First-principles data

Within r2SCAN, La2ZnO4 [Pnma] is found to have an enthalpy of formation of -3.06 eV per atom. Within r2SCAN, Na3Mg6Sc(PO4)6 [R-3c] (remark: without LO-TO splitting) is found to have a highest Γ-point phonon frequency of 1147 1/cm.